gas-phase ion-pair formation e⁻ + GaMe(Me-amd) → GaMe⁺ + Me-amd⁻ + e⁻, Me-amd: N,N'-dimethylacetamidinato
functional: CCSD(T)//ωB97X-D3(BJ)
remark: not checked against measurements
thermochemical onset at 0 K: 8.46 eV